First-principles data

non-crystalline In₂O₃, In atom (bonded to 6 O; 3.96 Å from the defect) at interstitial H (charge +1; as a hydroxyl; nearest metals In at 2.6 Å, In at 2.6 Å, In at 2.6 Å, In at 2.7 Å and In at 2.8 Å) by LAK on r²SCAN geometries (remark: such values missed their lab check, which had only other elements; a learned potential made the glass) => ¹¹⁵In C_Q 180 MHz
amorphous In-Ga oxide (In:Ga = 1:1), In atom (bonded to 5 O; 3.35 Å from the defect) at an O vacancy (charge +2; the missing O was bonded to 1 In and 2 Ga; nearest metals In at 2.4 Å, Ga at 2.9 Å, In at 3.3 Å, Ga at 3.4 Å and Ga at 3.5 Å) by LAK on r²SCAN geometries (remark: such values missed their lab check, which had only other elements; a learned potential made the glass; includes a lasting rearrangement of the glass) => ¹¹⁵In C_Q 201 MHz
amorphous In-Ga-Zn-O (In:Ga:Zn = 1:3:2), In atom (bonded to 6 O; 3.83 Å from the defect) at an O vacancy (charge +2; the missing O was bonded to 1 In and 2 Ga; nearest metals Ga at 2.4 Å, In at 2.5 Å, Ga at 2.5 Å, Zn at 2.9 Å and Zn at 3.3 Å) by r2SCAN meta-GGA (remark: such values missed their lab check, which had only other elements; a learned potential made the glass; the sign means little, as η is near 1) => ¹¹⁵In C_Q 203 MHz, asymmetry parameter η of the electric field gradient tensor 0.93
non-crystalline In-Zn oxide of metal composition In:Zn = 1:1, In atom (bonded to 5 O; 3.12 Å from the defect) at an O vacancy with one H 4.1 Å away (charge -1; as H on metal; the missing O was bonded to 2 In and 2 Zn; the metals nearest to the vacant site are Zn at 1.6 Å, In at 1.8 Å, In at 2.5 Å, In at 3.1 Å and Zn at 3.3 Å) by HSE06 on r²SCAN geometries (remark: such values missed their lab check, which had only other elements; a learned potential made the glass; metals trap two of the electrons, and in HSE06 such forms are almost never as stable as charge +1) => ¹¹⁵In C_Q 265 MHz
non-crystalline In-Zn oxide of metal composition In:Zn = 5:1, In atom (bonded to 5 O; 2.51 Å from the defect) at an O vacancy (charge +2; the missing O was bonded to 3 In; nearest metals In at 2.3 Å, In at 2.5 Å, In at 3.0 Å, In at 3.6 Å and In at 3.7 Å) by HSE06 on r²SCAN geometries (remark: such values missed their lab check, which had only other elements; a learned potential made the glass; includes a lasting rearrangement of the glass) => ¹¹⁵In C_Q 321 MHz
amorphous In-Ga-Zn-O (In:Ga:Zn = 3:2:1), In atom (bonded to 6 O at 2.15 to 2.32 Å), defect-free, melt-quenched sample 3 by r²SCAN with semicore states (remark: such values missed their lab check, which had only other elements; a learned potential made the glass) => ¹¹⁵In C_Q -117 MHz
amorphous In-Ga-Zn-O (In:Ga:Zn = 2:3:1), In atom (bonded to 5 O at 2.08 to 2.20 Å), defect-free, melt-quenched sample 4 by LAK on r²SCAN geometries (remark: such values missed their lab check, which had only other elements; a learned potential made the glass) => ¹¹⁵In C_Q -184 MHz
amorphous In-Ga-Zn-O (In:Ga:Zn = 2:1:3), In atom (bonded to 6 O at 2.10 to 2.30 Å), defect-free, melt-quenched sample 6 by LAK on r²SCAN geometries (remark: such values missed their lab check, which had only other elements; a learned potential made the glass) => ¹¹⁵In C_Q -100 MHz
amorphous In-Zn oxide (In:Zn = 2:1), In atom (bonded to 6 O; to 5 O without the defect; 2.50 Å from the defect) at interstitial H (charge -1; as a hydroxyl; nearest metals Zn at 2.3 Å, In at 2.5 Å, In at 2.7 Å, In at 2.8 Å and In at 2.9 Å) by HSE06 on r²SCAN geometries (remark: such values missed their lab check, which had only other elements; a learned potential made the glass; it may ionize in a larger cell; metals trap two of the electrons, and in HSE06 such forms are almost never as stable as charge +1; the sign means little, as η is near 1) => ¹¹⁵In C_Q 181 MHz
amorphous In-Ga-Zn-O (In:Ga:Zn = 3:1:1), In atom (neighbours O at 2.09, 2.10, 2.28 and 2.29 Å; H at 1.91 Å; nearest metal Ga at 3.19 Å; 1.91 Å from the defect) at an O vacancy holding one H (charge +1; as H on metal; the missing O was bonded to 4 In; nearest metals In at 2.1 Å, In at 2.2 Å, In at 2.6 Å, In at 2.6 Å and In at 3.7 Å) by r2SCAN meta-GGA (remark: such values missed their lab check, which had only other elements; a learned potential made the glass) => ¹¹⁵In C_Q -276 MHz, asymmetry parameter η of the electric field gradient tensor 0.78
amorphous In-Ga-Zn-O (In:Ga:Zn = 4:1:1), In atom (bonded to 6 O at 2.06 to 2.54 Å), defect-free, melt-quenched sample 5 by LAK on r²SCAN geometries (remark: such values missed their lab check, which had only other elements; a learned potential made the glass) => ¹¹⁵In C_Q -183 MHz
amorphous In-Ga-Zn-O (In:Ga:Zn = 5:1:6), In atom (bonded to 4 O; 3.43 Å from the defect) at an O vacancy with one H 3.7 Å away (charge -1; as H on metal; the missing O was bonded to 2 In and 2 Zn; the metals nearest to the vacant site are Zn at 1.8 Å, In at 2.0 Å, Zn at 2.3 Å, In at 2.7 Å and In at 3.4 Å) by r2SCAN meta-GGA (remark: such values missed their lab check, which had only other elements; a learned potential made the glass; it may ionize in a larger cell; metals trap two of the electrons, and in HSE06 such forms are almost never as stable as charge +1; the sign means little, as η is near 1) => ¹¹⁵In C_Q -226 MHz, asymmetry parameter η of the electric field gradient tensor 0.90
non-crystalline In-Ga oxide of metal composition In:Ga = 1:2, In atom (bonded to 6 O at 2.11 to 2.29 Å) (the lower in coupling of 2 such), defect-free, melt-quenched sample 5 by r²SCAN with semicore states (remark: such values missed their lab check, which had only other elements; a learned potential made the glass) => ¹¹⁵In C_Q -132 MHz
non-crystalline In-Ga oxide of metal composition In:Ga = 2:1, In atom (bonded to 6 O at 2.08 to 2.41 Å), defect-free, melt-quenched sample 7 by LAK on r²SCAN geometries (remark: such values missed their lab check, which had only other elements; a learned potential made the glass) => ¹¹⁵In C_Q -221 MHz
amorphous In-Zn oxide (In:Zn = 1:2), In atom (bonded to 5 O; 3.84 Å from the defect) at two interstitial H from a split H2 (charge 0; as one H on metal and a hydroxyl; the metals nearest to either H are Zn at 1.6 Å, Zn at 2.4 Å, Zn at 2.4 Å, Zn at 2.5 Å and In at 2.6 Å) by r2SCAN meta-GGA (remark: such values missed their lab check, which had only other elements; a learned potential made the glass) => ¹¹⁵In C_Q 228 MHz, asymmetry parameter η of the electric field gradient tensor 0.50
non-crystalline In-Ga oxide of metal composition In:Ga = 3:1, In atom (bonded to 4 O; 3.60 Å from the defect) at an O vacancy holding one H (charge -1; as H on metal; the missing O was bonded to 3 In and 1 Ga; nearest metals In at 2.1 Å, In at 2.2 Å, Ga at 2.5 Å, In at 2.7 Å and In at 3.6 Å) by LAK on r²SCAN geometries (remark: such values missed their lab check, which had only other elements; a learned potential made the glass; it may ionize in a larger cell; metals trap two of the electrons, and in HSE06 such forms are almost never as stable as charge +1) => ¹¹⁵In C_Q 225 MHz
amorphous In-Ga-Zn-O (In:Ga:Zn = 10:1:1), In atom (bonded to 4 O at 2.06 to 2.15 Å), defect-free, melt-quenched sample 6 by LAK on r²SCAN geometries (remark: such values missed their lab check, which had only other elements; a learned potential made the glass) => ¹¹⁵In C_Q 305 MHz
amorphous In-Ga-Zn-O (In:Ga:Zn = 2:1:2), In atom (bonded to 5 O; 3.37 Å from the defect) at an O vacancy (charge 0; the missing O was bonded to 2 Ga and 1 Zn; nearest metals Ga at 1.3 Å, Zn at 1.9 Å, Ga at 2.7 Å, Zn at 2.8 Å and In at 3.4 Å) by r2SCAN meta-GGA (remark: such values missed their lab check, which had only other elements; a learned potential made the glass; includes a lasting rearrangement of the glass) => ¹¹⁵In C_Q -178 MHz, asymmetry parameter η of the electric field gradient tensor 0.28
amorphous In-Ga-Zn-O (In:Ga:Zn = 1:4:1), In atom (bonded to 6 O; 3.55 Å from the defect) at an O vacancy holding one H (charge -1; as H on metal; the missing O was bonded to 1 In and 2 Ga; nearest metals Ga at 1.8 Å, Ga at 2.0 Å, In at 2.5 Å, Zn at 3.3 Å and Ga at 3.4 Å) by HSE06 on r²SCAN geometries (remark: such values missed their lab check, which had only other elements; a learned potential made the glass; it may ionize in a larger cell; metals trap two of the electrons, and in HSE06 such forms are almost never as stable as charge +1) => ¹¹⁵In C_Q 141 MHz
amorphous In-Ga-Zn-O (In:Ga:Zn = 1:2:1), In atom (bonded to 5 O; 2.86 Å from the defect) at interstitial H (charge +1; as a hydroxyl; nearest metals Zn at 2.2 Å, Zn at 2.6 Å, Ga at 2.7 Å, Ga at 2.8 Å and In at 2.9 Å) by r2SCAN meta-GGA (remark: such values missed their lab check, which had only other elements; a learned potential made the glass; the sign means little, as η is near 1) => ¹¹⁵In C_Q 307 MHz, asymmetry parameter η of the electric field gradient tensor 0.97
amorphous In-Ga oxide (In:Ga = 1:5), In atom (bonded to 5 O; 3.48 Å from the defect) at an O vacancy (charge +2; the missing O was bonded to 3 Ga; nearest metals Ga at 2.2 Å, Ga at 2.6 Å, Ga at 2.9 Å, Ga at 3.1 Å and Ga at 3.1 Å) by LAK on r²SCAN geometries (remark: such values missed their lab check, which had only other elements; a learned potential made the glass) => ¹¹⁵In C_Q 105 MHz
amorphous In-Ga-Zn oxide (In:Ga:Zn = 5:1:3), In atom (bonded to 5 O at 2.02 to 2.26 Å), defect-free, quenched sample 5 by LAK on r²SCAN geometries (remark: such values missed their lab check, which had only other elements; a learned potential made the glass) => ¹¹⁵In C_Q -155 MHz
non-crystalline InGaZnO₄, In atom (bonded to 5 O; to 6 O without the defect; 2.81 Å from the defect) at an O vacancy with one H 2.6 Å away (charge -1; as H on metal; the missing O was bonded to 1 In, 1 Ga and 1 Zn; the metals nearest to the vacant site are In at 1.5 Å, Ga at 1.6 Å, Ga at 2.6 Å, Ga at 3.5 Å and Ga at 3.6 Å) by r2SCAN meta-GGA (remark: such values missed their lab check, which had only other elements; a learned potential made the glass; the structure isn't a minimum in HSE06; metals trap two of the electrons, and in HSE06 such forms are almost never as stable as charge +1) => ¹¹⁵In C_Q 311 MHz, asymmetry parameter η of the electric field gradient tensor 0.22
amorphous In-Ga-Zn oxide (In:Ga:Zn = 1:1:2), In atom (with a share of the trapped electrons; neighbours O at 2.15, 2.25, 2.26, 2.26 and 2.47 Å; nearest metal Zn at 2.60 Å; 4.14 Å from the defect) at interstitial H (charge -1; as a hydroxyl; nearest metals Zn at 2.5 Å, Zn at 2.5 Å, Zn at 2.7 Å, Ga at 2.8 Å and In at 3.1 Å) by r2SCAN meta-GGA (remark: such values missed their lab check, which had only other elements; a learned potential made the glass; it may ionize in a larger cell; metals trap two of the electrons, and in HSE06 such forms are almost never as stable as charge +1; includes a lasting rearrangement of the glass) => ¹¹⁵In C_Q 78 MHz, asymmetry parameter η of the electric field gradient tensor 0.49